HSE03 run on Cs2ThI6 (Fm-3m), (111) surface, 13.7 Å film finished: electron affinity (EA) = 2.53 eV
r2SCAN+SOC run on (010)-oriented monoclinic Li2UTe3 surface (C2/m), 6.4 Å slab finished: electron affinity (EA) = 4.18 eV
r2SCAN+rVV10 run on (100)-oriented monoclinic YNiF5 surface (C2/c), 8.1 Å slab (remark: not the ground state) finished: electron affinity (EA) = 4.93 eV
PBEsol run on (100)-oriented monoclinic Cs2Tl3Cl5 surface (C2/m), 13.3 Å slab finished: electron affinity (EA) = 2.12 eV